First-principles data

- Cl_i defect in amorphous Ga-Zn oxide, cation ratio Ga:Zn = 1:1, charge -1, as a chloride ion, with Cl bonded to Zn at 2.32 Å, Ga at 2.63 Å: r²SCAN (remark: a learned potential made the glass) highest harmonic wavenumber of the defect's atoms, with the host held 245 cm-1, Bader charge of that Cl -0.69 e
- Cl on O's site in amorphous InGaZnO4 (cooled at 270 K/ps), charge -1, as a chloride ion, with two electrons trapped near it, with Cl bonded to Zn at 2.27 Å: r²SCAN (remark: a learned potential made the glass) highest harmonic wavenumber of the defect's atoms, with the host held 255 cm-1, Bader charge of that Cl -0.69 e
- F_O in amorphous In-Ga-Zn-O (In:Ga:Zn = 2:2:1), charge -1, as a fluoride ion, with two electrons trapped near it, with F bonded to Ga at 1.85 Å, Ga at 2.16 Å: r²SCAN (remark: a learned potential made the glass; in a larger cell the conduction band may take its electrons) highest harmonic wavenumber of the defect's atoms, with the host held 472 cm-1, Bader charge of that F -0.77 e
- interstitial F in amorphous In-Ga-Zn oxide (In:Ga:Zn = 3:1:2), charge -1, as a fluoride ion, with F bonded to In at 2.17 Å, In at 2.26 Å: r²SCAN (remark: a learned potential made the glass) highest harmonic wavenumber of the defect's atoms, with the host held 318 cm-1, Bader charge of that F -0.80 e